DFT results

* B_Al in the topmost plane of θ-CuAl2(001) (Al termination), B relaxes off the site: r2SCAN+rVV10 on rescaled rev-vdW-DF2 geometries (remark: the same calculation in rev-vdW-DF2 missed its lab check on pure metals) B-on-Al defect formation energy E_f (chemical potentials: gas-phase BH3 − 3/2 H2 for B, elemental solid for Al) 0.30 eV
* 3C-SiC (F-43m), H on C's site, charge +3: r2SCAN (remark: rough, as an atom is too loosely held to be harmonic) on-site spring constant k_min of hydrogen in the most compliant direction 1.6 eV/Å², intermediate principal value of the onsite force-constant tensor Φii of the hydrogen atom 1.6 eV/Å², maximum principal value of the onsite force-constant tensor Φii of the hydrogen atom 2.8 eV/Å²